## olivine lithium cobalt arsenate, element: Co
r2SCAN+U+V results
average Hubbard interaction ⟨U⟩ by the linear-response (LR) method at the r2SCAN level: 7.22 eV
r2SCAN linear-response inter-site V averaged over the ligands: 0.91 eV